Simulation summary

Ba6 Cu11 F34 in P-1 by r2SCAN+U → average Bader charge of Ba 1.76 e, average Bader charge of Cu 1.42 e, average Bader charge of F -0.77 e
Ag1 F6 Na1 Pt1 in P-31c by r²SCAN → average Bader charge of Na 0.91 e, average Bader charge of Ag 0.89 e, average Bader charge of Pt 1.99 e, average Bader charge of F -0.63 e
F16 Ge7 in Cc by r2SCAN+rVV10 → average Bader charge of Ge 1.74 e, average Bader charge of F -0.76 e
Fr3TlAs2 in Ibam by r2SCAN+rVV10 → average Bader charge of Fr 0.68 e, average Bader charge of Tl 0.26 e, average Bader charge of As -1.15 e
Cs1 F6 K1 Sn1 in P312 by r²SCAN → average Bader charge of Cs 0.95 e, average Bader charge of K 0.91 e, average Bader charge of Sn 2.82 e, average Bader charge of F -0.78 e
garnet Li₃Nd₃W₂O₁₂ by r²SCAN → average Bader charge of Li 0.89 e, average Bader charge of Nd 2.24 e, average Bader charge of W 3.15 e, average Bader charge of O -1.31 e
C17H11FN4O3S2 in P-1 by r2SCAN+rVV10 → average Bader charge of C 0.22 e, average Bader charge of H 0.10 e, average Bader charge of O -0.73 e, average Bader charge of N -0.60 e, average Bader charge of S 0.19 e, average Bader charge of F -0.69 e
Au5 Cs5 Rb2 in C2/m by r²SCAN → average Bader charge of Cs 0.70 e, average Bader charge of Rb 0.70 e, average Bader charge of Au -0.98 e
dhcp Pr in P63/mmc by r²SCAN → average Bader charge of Pr 0.00 e
Fr1 O8 P2 Sb1 in P-3 by r²SCAN → average Bader charge of Fr 0.94 e, average Bader charge of Sb 3.27 e, average Bader charge of P 3.88 e, average Bader charge of O -1.50 e
Sr2Sn3O8 in C2/m by r²SCAN → average Bader charge of Sr 1.66 e, average Bader charge of Sn 2.51 e, average Bader charge of O -1.35 e
NaInGa2Br8 in P-3 by r2SCAN+rVV10 → average Bader charge of Na 0.87 e, average Bader charge of In 0.81 e, average Bader charge of Ga 1.41 e, average Bader charge of Br -0.56 e
Mg8 O16 V5 in P1 by r2SCAN+U → average Bader charge of Mg 1.75 e, average Bader charge of V 1.97 e, average Bader charge of O -1.49 e
Cu2 Pd1 Te6 in P-31m by r2SCAN+rVV10 → average Bader charge of Cu 0.19 e, average Bader charge of Pd -0.18 e, average Bader charge of Te -0.03 e
Ag1 Ba2 Pu1 S5 in Cmc2₁ by r2SCAN+rVV10 → average Bader charge of Ag 0.40 e, average Bader charge of Ba 1.48 e, average Bader charge of Pu 1.93 e, average Bader charge of S -1.06 e
TlRa₂Cu₂CmO₇ in Pmm2 by r2SCAN+U → average Bader charge of Tl 1.37 e, average Bader charge of Ra 1.60 e, average Bader charge of Cu 1.07 e, ⟨q_Bader⟩(Cm) 2.11 e, average Bader charge of O -1.26 e